F_O defect in a-In-Ga-Zn-O with a cation ratio of In:Ga:Zn = 2:1:3, O site coordinated by one Ga (1.86 Å), two Zn (1.99, 2.07 Å) and one In (2.24 Å) in the pristine host / DD-PBE0 (remark: a learned potential made the glass; not checked against measurements; one site in one model) / reaction energy of filling the O vacancy (negative if favourable) (from ½F2, charge 0 when empty and +1 when filled, Fermi level at the conduction band minimum): -3.13 eV
non-crystalline In–Ga–Zn oxide with [In]:[Ga]:[Zn] = 10:1:1, O atom (bonded to 2 In and 1 Ga; 3.70 Å from the defect) at an O vacancy (charge 0; the missing O was bonded to 3 In; nearest metals In at 1.9 Å, In at 2.0 Å, In at 2.3 Å, In at 3.5 Å and In at 3.8 Å) / r²SCAN (remark: such values missed their lab check; a learned potential made the glass; it may ionize in a larger cell) / quadrupole coupling C_Q of ¹⁷O: 5.38 MHz / field-gradient asymmetry η: 0.70
Ta substituted at the Ti position in non-crystalline Ti42Si8N50, averaged over sites / r²SCAN (remark: not checked against measurements; a learned potential made the glass; other atoms move most in some hops; sites were chosen for an easy hop of the host's atom) / activation energy of the vacancy hop relative to Ti's own (barrier difference less binding): 0.29 eV
rutile SnO2 (space group P42/mnm), Fe on Sn's site, charge -1, spin 5/2, about D2h symmetry, nucleus: O with 2 Sn at 2.03 to 2.04 Å and 1 Fe at 2.04 Å, 2.04 Å from the atom with the most spin, mean of 4 alike / r2SCAN on HSE06 geometries (remark: in a test radical the isotropic part was over 25% off the all-electron value) / isotropic ¹⁷O hyperfine coupling a: -13.8 MHz / axial ¹⁷O hyperfine coupling b (A∥ = a + 2b): -2.39 MHz
monoclinic HfO2 (space group P21/c), Ni on Hf's site, charge +2, spin 1, about C1 symmetry, nucleus: O with 3 Hf at 2.02 to 2.18 Å, 2.76 Å from the atom with the most spin / PBEsol on HSE06 geometries (remark: a lower, rearranged state exists; the sign means little, as η is near 1) / quadrupole coupling eQVzz/h of ¹⁷O: 1.12 MHz
gaseous Rh(NMe2)⁻, anion of: (dimethylamido)rhodium / ωB97M-V//ωB97X-D3(BJ) (remark: spin-contaminated) / ground-state spin multiplicity: 2
vapor-phase SiH4 addition to MoO2Br2 producing Mo(SiH3O)(OH)Br2 / PW6B95-D3(BJ)//ωB97X-D3(BJ) (remark: not checked against measurements) / reaction enthalpy at 298 K: -79.0 kJ/mol
amorphous InGaZnO4 (cooled at 270 K/ps), O atom (bonded to 1 In, 1 Ga and 1 Zn; 2.76 Å from the defect) at interstitial H (charge -1; as a hydroxyl; nearest metals Zn at 2.4 Å, Zn at 2.4 Å, In at 2.5 Å, Ga at 2.6 Å and In at 2.6 Å) / LAK on r2SCAN geometries (remark: such values missed their lab check; a learned potential made the glass; metals trap two of the electrons, and in HSE06 such forms are almost never as stable as charge +1) / quadrupole coupling C_Q of ¹⁷O: 4.54 MHz
RuSi (space group Pm-3m), Cl on Si's site / r²SCAN (remark: not checked against measurements) / formation energy relative to that of Cl's most stable site (extreme Ru-rich limit, where a native defect costs no energy): 0.00 eV / formation energy relative to that of Cl's most stable site (extreme Si-rich limit, where a native defect costs no energy): 0.41 eV / formation energy relative to that of Cl's most stable site (chemical potentials midway between their two extremes): 0.00 eV
dissociation of adsorbed NH2N into adsorbed NHN and H on Mo(110) / rev-vdW-DF2 (remark: this method missed its lab check) / activation barrier from the adsorbed reactant: 1.08 eV
As in place of one Ru atom 3.9 Å below the stepped Ru(10-15) surface / RPBE on rescaled rev-vdW-DF2 geometries (remark: the same calculation in rev-vdW-DF2 missed its lab check on pure metals) / substitution energy (As taken from gaseous AsH3 minus 3/2 H2, Ru returned to solid Ru): 0.45 eV
SiI3N(CH3)2 adsorbed on the Si-terminated NbSi2(10-12) surface / optB88-vdW//rev-vdW-DF2 (remark: the same calculation in rev-vdW-DF2 missed its lab check on binding energies) / harmonic free energy of adsorption at 10 Pa (200 °C): 0.42 eV / harmonic free energy of adsorption at 10 Pa (300 °C): 0.72 eV / harmonic free energy of adsorption at 10 Pa (400 °C): 1.03 eV